Computed values

RPBE//r2SCAN+rVV10 gives the reaction AlBr2* + F* + SiBr4(g) → AlBr3* + SiFBr3(g) at a top Al atom (originally bonded to 3 F and 3 O) on α-Al2O3(0001) slab with a fluorinated surface holding 10.2 F per nm² (on a reconstructed surface, cell area 1.37 nm²) (remark: not checked against measurements; a state may be metastable; the surface has many rebuilt forms, and lower ones may exist) a reaction energy of the ligand's uptake of 0.23 eV.
r2SCAN+rVV10 predicts that the reaction Zr* + F* + CH3OH(g) → Zr(OCH3)* + HF(g) at a top Zr atom (originally bonded to 6 F; already out on the surface, 6.4 Å from its lattice site) on fluorinated monoclinic ZrO2(-111), with 18.0 F per nm² (in a rebuilt form of the surface, 1.33 nm² cell) (remark: not checked against measurements; includes a rearrangement of the surface; the surface has many rebuilt forms, and lower ones may exist; the surface is metastable, as it has a lower form) has a reaction energy of the ligand's uptake of 0.01 eV.
r2SCAN+rVV10 predicts that the reaction Ni(C2H5)* + F* + C2H6(g) → Ni(C2H5)2* + HF(g) at a top Ni atom (originally bonded to 5 F) on NiF2 (110) (1.20 nm² slab cell) (remark: not checked against measurements; electrons also move or pair) has a reaction energy of the ligand's uptake of 2.47 eV.
HSE06-D3(BJ)//r2SCAN+rVV10 gives the reaction Ga(OCH3)2* + F* + CH3OH(g) → Ga(OCH3)3* + HF(g) at a top Ga atom (originally bonded to 6 F) on GaF3(01-12) (6-fold coordinated site) (2.01 nm² slab cell) (remark: not checked against measurements; a state may be metastable) a reaction energy of the ligand's uptake of 0.42 eV.